Simulation summary

Compound, Symmetry, Case, Theory, Specific surface energy [J/m²]
Pt2Cs, "Fd-3m, #227", (210) facet, DFT-PBE, 0.16
SnZr3B, "Pm-3m, #221", (310) facet, r2SCAN+rVV10, 2.01
PaB2P2N7, "Pmn2_1, #31", (110) facet, DFT-r2SCAN, 0.82
LiPt3P, P-62m, (20-21) surface, DFT-r2SCAN, 1.19